First-principles data

ensemble Monte Carlo (on r²SCAN's valleys corrected by HSE06, with an input set by hand) run on Cd₂ZnTe₃ (Cc, no. 9), bands: hse06, direction: fastest, kelvin: 300, field: 100, length: 50, screening: 0.062 (remark: with an input chosen by hand) finished: maximum drift velocity of electrons = 1.48 10⁷ cm/s, fall of the electrons' velocity between the field of its maximum and twice that field = 33 %, drift velocity of electrons at 100 kV/cm = 0.63 10⁷ cm/s, mean velocity of electrons over their first 50 nm at 100 kV/cm = 3.59 10⁷ cm/s
r²SCAN with independent particles and HSE06's gap run on SbSe₂ (C2/m, no. 12), gap: HSE06, wavelength: 589, thickness: 500 finished: spread of the onset of absorption between polarisations = 0.34 eV, absorption coefficient at 589 nm = 18.33 per μm, limiting solar efficiency of a film 500 nm thick = 27.1 %, electronic permittivity by independent particles = 12.55
r²SCAN run on UMn(311) slab (Fd-3m, no. 227) finished: surface energy = 2.15 J/m2
r²SCAN+DMFT at 600 K with no U on the anions, paramagnetic, from the conductivity under 0.5 eV run on Na₂CuO₂ (Immm, no. 71) (remark: as a metal, which may be false) finished: plasma energy of the conductivity under 0.5 eV by DMFT = 2.07 eV